Simulation summary

## wurtzite AlN (P63mc), O–C complex (O_N–C_N), charge +1, spin 1/2, about C1 symmetry, nucleus: Al with 3 N at 1.87 to 1.91 Å and 1 C at 1.95 Å, 1.95 Å from the atom with the most spin
r2SCAN on HSE06 geometries results
remark: the isotropic part lacks core polarization
isotropic ²⁷Al hyperfine coupling a: -2.08 MHz
axial ²⁷Al hyperfine coupling b (A∥ = a + 2b): 6.88 MHz